DFT results

formula	system	functional	remark	kinetic energy of the transmitted H [eV]	share of its energy that the transmitted H keeps [%]	exit angle of the transmitted H (from the normal) [degrees]	scattering angle of the transmitted H (from its incident direction) [degrees]
amorphous SiO2 with 1.4 free OH per nm²	one impact of a neutral 25 eV H atom, incident along the normal, on a line that passes 0.34 Å from O 0.6 Å below the top and 1.46 Å from Si 1.2 Å below the top, slab at 0 K	r2SCAN molecular dynamics	not checked against measurements; the slab is thin for this impact; one trajectory, not a mean; a learned potential made the glass	20.30	81.2	48	48